DFT results

C20H12ClNO4S [P-1] was studied in r2SCAN+rVV10, where its mean net atomic charge of C from Bader analysis equals 0.25 e, its mean net atomic charge of H from Bader analysis equals 0.09 e, its mean net atomic charge of O from Bader analysis equals -1.20 e, its mean net atomic charge of N from Bader analysis equals -1.30 e, its mean net atomic charge of S from Bader analysis equals 0.29 e and its mean net atomic charge of Cl from Bader analysis equals -0.27 e.
BiSr6Sb2I3 [C2/m] was studied in r2SCAN+rVV10, where its mean net atomic charge of Sr from Bader analysis equals 1.44 e, its mean net atomic charge of Bi from Bader analysis equals -1.96 e, its mean net atomic charge of Sb from Bader analysis equals -2.01 e and its mean net atomic charge of I from Bader analysis equals -0.88 e.
Al3CuScY2Ge2 [Amm2] was studied in DFT (r2SCAN), where its mean net atomic charge of Y from Bader analysis equals 1.55 e, its mean net atomic charge of Sc from Bader analysis equals 1.50 e, its mean net atomic charge of Cu from Bader analysis equals -2.00 e, its mean net atomic charge of Al from Bader analysis equals 0.60 e and its mean net atomic charge of Ge from Bader analysis equals -2.20 e.
Ti3FeRh2Al3 [P-62m] was studied in DFT (r2SCAN), where its mean net atomic charge of Ti from Bader analysis equals 1.24 e, its mean net atomic charge of Fe from Bader analysis equals -2.16 e, its mean net atomic charge of Rh from Bader analysis equals -2.42 e and its mean net atomic charge of Al from Bader analysis equals 1.09 e.